LaMnCoSi2 (101) surface (space group I-4m2), Si-terminated, with Co beneath by r2SCAN -> work function 4.6 eV
Hf3BN2 (010) surface (space group Immm), Hf3BN2-terminated, with Hf3BN2 beneath by r2SCAN -> outer atoms move out from slab middle (N) -0.03 Å, outer atoms move out from slab middle (Hf) -0.11 Å, outer atoms move out from slab middle (B) 0.11 Å
BaLa2Te4 (100) surface (space group Cmcm), BaLa2Te4-terminated, with BaLa2Te4 beneath, from the bulk band edges by HSE06 -> electron affinity 4.2 eV
sulvanite Cu3NbTe4 (space group P-43m), niobium antisite on the copper site by r²SCAN+rVV10 with HSE06 band edges -> zero phonon line (electron capture at charge +1) 0.90 eV, relaxation energy (electron capture at charge +1) 0.03 eV, emission peak if radiative (electron capture at charge +1) 0.87 eV, emission width at 300 K (electron capture at charge +1) 0.09 eV
niobium arsenide (103) surface (space group I41md), As-terminated, with NbAs beneath by r2SCAN -> work function 4.8 eV
copper diphosphide (100) surface (space group P21/c), Cu-terminated, with P beneath by r2SCAN -> tensile surface stress averaged over directions -0.8 N/m
disilicon dinitride oxide (space group Cmc21), vacancy–hydrogen defect pair (V_N–H_i) by r2SCAN (remark: v_N–H_i can rearrange into a lower defect) -> metastable transition level above valence band (+2/+1) 1.71 eV, metastable transition level above valence band (-1/-2) 4.04 eV
La2CuGe6 (001) surface (space group Amm2), terminated by 2 Ge, with 2 Ge and Cu beneath by r2SCAN -> work function 4.6 eV
cubic indium(III) oxide, silicon–vacancy defect pair (Si_In–V_In) by r2SCAN (remark: the host may rearrange around Si_In–v_In(+3); v_In(+2) can rearrange into a lower defect; the host may rearrange around v_In(+2)) -> binding energy (positive if they attract) (Si_In(+1) + v_In(+2) → Si_In–v_In(+3)) 0.75 eV
SrLaAgSe2S (space group Cmcm), nitrogen incorporated on the sulfur sublattice, growth conditions most conducive to defect formation by r²SCAN+rVV10 with HSE06 band edges (remark: further charges may be stable) -> formation energy with Fermi level in mid gap 3.57 eV
CaLa5Y6 (space group C2/m), (001) surface, ending in 3 Y over 3 La by r2SCAN -> work function 3.1 eV
MgZnSnF6 (10-11) surface (space group P312), F-terminated, with F and Zn beneath, from the bulk band edges by HSE06 -> ionization energy 7.4 eV
RbMnP2O7 (space group P21/c), (001) surface, ending in half a plane of O over O, Rb, P, PO, O, Mn2O6, O, PO, P, Rb, O and 2 O, from the bulk band edges by r²SCAN+U -> ionization energy 7.2 eV
ordered In0.5Al0.5As (space group R3m), iron incorporated on the indium sublattice by r²SCAN+rVV10 with HSE06 band edges -> unpaired electrons (charge 0) 5, unpaired electrons (charge -1) 4
BiPO4 (space group P21/m), interstitial O, in the growth that favours it most by r²SCAN with HSE06 band edges (remark: further charges may be stable) -> formation energy with Fermi level in mid gap 2.53 eV
Cu2SiO3 (100) surface (space group Imm2), Cu2SiO3-terminated, with Cu2SiO3 beneath by r2SCAN -> outer atoms move out from slab middle (Cu) -0.02 Å, outer atoms move out from slab middle (Si) -0.06 Å